Q: What does DFT (r2SCAN) give for the complex formed by Sn on a lattice site and a C interstitial in cubic diamond (C) (charge -2, Cs symmetry, atom: the defect's C, with 3 C and 1 Sn as neighbours) (remark: the defect has a further local mode, which wasn't calculated)?
A: The on-site force constant (stiffest axis, with all other atoms held) is 103.7 eV/Å², the on-site force constant (middle axis, with all other atoms held) is 80.6 eV/Å² and the on-site force constant (softest axis, with all other atoms held) is 8.17 eV/Å².

Q: What does RPBE on r2SCAN geometries give for In diffusion by exchange with a vacancy in Ru2Al3 in I4/mmm (at a Ru lattice site with a paired Ru vacancy, rich limits bounded by the pure elements or by spontaneously forming vacancies, no competing compounds included) (remark: the same calculation in r2SCAN missed its lab check; an upper bound; diffusion in real samples may be far faster)?
A: The activation energy of diffusion with equilibrium vacancies (Ru-rich) is 5.08 eV and the activation energy of diffusion with equilibrium vacancies (Al-rich) is 3.40 eV.

Task: estimate the r2SCAN+rVV10 result for a surface O atom (bonded to H and 2 Ti; 0.9 Å below the adsorbate-free surface's top heavy atom) beside the adsorbed product of the step OH* + MeSO3H → O3SMe* + H2O on OH-terminated anatase TiO2(001) (4.7 terminal OH nm⁻²) (surface coverage 0.78 nm⁻²) (remark: the real surface's full reconstruction is left out; the product may have lower forms).
Answer: bond length O-H 0.97 Å, shortest bond length O-Ti 1.92 Å and longest bond length O-Ti 2.60 Å

Q: What does G0W0@ωB97X-D3(BJ)//ωB97X-D3(BJ) give for gaseous MoCl3(NH2) (name: amidotrichloromolybdenum) (remark: not checked against measurements)?
A: The binding energy of occupied level 13 (counted from the highest, with levels of like energy grouped) is 13.7 eV, the binding energy of occupied level 14 (counted from the highest, with levels of like energy grouped) is 15.1 eV, the binding energy of occupied level 15 (counted from the highest, with levels of like energy grouped) is 17.8 eV, the binding energy of occupied level 16 (counted from the highest, with levels of like energy grouped) is 24.6 eV and the binding energy of occupied level 17 (counted from the highest, with levels of like energy grouped) is 27.2 eV.

Q: What does hybrid DFT (HSE06) give for the complex formed by a Mg substitutional on Si and the H interstitial in beta-Si3N4 in P63/m (most stable geometry for each charge state) (remark: the pair may not be bound; not checked against measurements)?
A: The lowest principal value of the elastic dipole (positive if it expands the crystal) (charge -3, Fermi level at the valence band top) is 18.1 eV, the middle principal value of the elastic dipole (positive if it expands the crystal) (charge -3, Fermi level at the valence band top) is 23.4 eV and the highest principal value of the elastic dipole (positive if it expands the crystal) (charge -3, Fermi level at the valence band top) is 28.0 eV.

Q: What does harmonic transition-state theory on r2SCAN+rVV10//rev-vdW-DF2 give for the reaction Rh(acac)(cod)* → Rh(acac)* + cod* on Rh(211) precovered with 5.6 Al per nm² (1.78 nm² cell, acac: acetylacetonate, cod: 1,5-cyclooctadiene) (remark: the same calculation in rev-vdW-DF2 missed its lab check on clean surfaces' barriers; the slab's lower magnetic state isn't used; may be too fast, as any rise to the separated fragments isn't counted)?
A: The log10 of the reaction probability per collision from the gas (300 °C) is 0.0.

Task: estimate the optB88-vdW//rev-vdW-DF2 result for the elementary step CH3CH(CH3)OH* → CH3CH(CH2)OH* + H* on Br-covered Mo(110) with 5.3 preadsorbed Br atoms per nm² (surface cell area 1.12 nm²) (remark: the same calculation in rev-vdW-DF2 missed its lab check on clean surfaces' barriers; the layer rearranges into a higher form than its reference, and a lower one may exist).
Answer: activation barrier from the adsorbed reactant 1.01 eV

Task: estimate the HSE06 on r2SCAN geometries result for an O atom (bonded to 3 Ga at 1.83 to 1.85 Å) in amorphous Ga2O3 (a-Ga2O3) (defect-free, melt-quenched sample 8) (remark: such values missed their lab check; a learned potential made the glass).
Answer: quadrupole coupling C_Q of ¹⁷O 5.36 MHz